First-principles data

Q: What does r²SCAN+rVV10 give for KBiZnTe3 [P21/m]?
A: The n(K 3p) per atom summed over filled states is 6.0, the mean energy of the filled potassium 3p states measured from the valence band edge is -13.88 eV, the n(Bi 6s) per atom summed over filled states is 2.0, the mean energy of the filled bismuth 6s states measured from the valence band edge is -10.32 eV, the n(Bi 6p) per atom summed over filled states is 2.5 and the n(Zn 3d) per atom summed over filled states is 10.

Task: estimate the r2SCAN result for the Au-Ga-Bi compound Au3Ga2Bi2 [C2/m].
Answer: n(Au 5d) per atom summed over filled states 9.6, centroid of the occupied Au 5d PDOS (E_F = 0) -5.16 eV, n(Ga 4s) per atom summed over filled states 1.4, centroid of the occupied Ga 4s PDOS (E_F = 0) -6.45 eV, n(Ga 4p) per atom summed over filled states 2.1 and centroid of the occupied Ga 4p PDOS (E_F = 0) -3.94 eV

Task: estimate the r2SCAN result for rubidium peroxide [Immm].
Answer: n(Rb 4p) per atom summed over filled states 6.0, mean energy of the filled rubidium 4p states measured from the valence band edge -11.18 eV, n(O 2p) per atom summed over filled states 4.7 and mean energy of the filled oxygen 2p states measured from the valence band edge -2.70 eV

Q: What does r2SCAN give for antimony(III) sulfate [P2_1/c]?
A: The n(O 2p) per atom summed over filled states is 4.9 and the mean energy of the filled oxygen 2p states measured from the valence band edge is -3.24 eV.